Compound	Case	Theory	Remark	Mean energy of the lowest Zr d level in the conduction band (above the valence band edge) [eV]	Bottom of the lowest Zr d level in the conduction band (above the valence band edge) [eV]	Top of the lowest Zr d level in the conduction band (above the valence band edge) [eV]	Filling of the lowest Zr d level in the conduction band [%]	Share on Zr of the lowest Zr d level in the conduction band [%]
Zr-substituted rutile GeO2 (P42/mnm) ([Zr] = 7.5×10²⁰ cm⁻³, 2.08% of Ge sites)	periodic neutral impurities, r2SCAN lattice of the undoped host, spin-orbit coupling neglected	TASK on r²SCAN geometries	not checked against measurements	5.12	5.04	5.21	0.0	64